[HSE06] rhombohedral FrCrSe2 [R-3m], (11-20) surface, film 7.7 angstroms in thickness: electron affinity = 2.60 eV
[MS1] tetragonal Ni2CuIn [I4/mmm], (100) surface, film 3.8 angstroms in thickness: density of states within about 0.2 eV of the Fermi level = 0.840 states/eV per atom
[r2SCAN+rVV10] K2MnCl4Br2 [I4/mmm], (101) surface, 5.7 Å film: ionization energy = 6.75 eV
[HSE06] cubic Hf6Al2N [Fm-3m], neutral hydrogen interstitial defect, periodic cell with 36 atoms: density of states within about 0.4 eV of the Fermi level = 0.585 states/eV per atom
[HSE06] tetragonal Fe4Rh5Zn [P4/mmm], (110) surface, film 8.4 angstroms in thickness: magnetic moment = 1.85 μB per atom
[HSE12s] tetragonal Ba2MnO4 [I4/mmm], lead on the barium site, 1 of 10 replaced (remark: not the ground state): density of states within about 0.4 eV of the Fermi level = 0.054 states/eV per atom, spin polarisation near the Fermi level = 25.87 %, net spin moment of the cell = 15 μB, largest spin moment on one atom = 2.857 μB
[r2SCAN] MgRuO4, (001) slab, about 10 Å thick, orientation given in the ordered crystal's axes, with sulfur in place of the outermost oxygen: magnetic moment = 0.33 μB per atom
[MS1] L12 TaCo3 [Pm-3m]: density of states within about 0.4 eV of the Fermi level = 0.612 states/eV per atom